gas-phase ion-pair formation e⁻ + LaHEt2 → LaHEt⁺ + C2H5⁻ + e⁻ by ωB97M-V//ωB97X-D3(BJ) (remark: not checked against measurements) => reaction threshold energy from thermochemistry at 0 K 8.00 eV
gas-phase dissociative ionization e⁻ + GaF3(thf) → GaF3 + THF⁺ + 2 e⁻, thf: tetrahydrofuran by PBE0-D3(BJ)//ωB97X-D3(BJ) (remark: not checked against measurements) => reaction threshold energy from thermochemistry at 0 K 10.42 eV